Calculated properties

Crystal; System; Theory; Remark; Desorption energy of the volatile etch product [eV]
fluorinated monoclinic ZrO2(-111), with 18.0 F per nm²; "reaction Zr(HCOO)3* + F* → Zr vacancy + ZrF(HCOO)3(g) at a top Zr atom (originally bonded to 6 F; already out on the surface, 6.4 Å from its lattice site), in a rebuilt form of the surface, 1.33 nm² cell"; HSE06-D3(BJ)//r2SCAN+rVV10; "not checked against measurements; includes a rearrangement of the surface; the surface has many rebuilt forms, and lower ones may exist; the surface is metastable, as it has a lower form"; 3.71
HfF4 (100); reaction Hf(NH2)2* + 2 F* → Hf vacancy + HfF2(NH2)2(g) at a top Hf atom (originally bonded to 6 F), surface area of 1.52 nm² per cell; rev-vdW-DF2//r2SCAN+rVV10; not checked against measurements; 3.46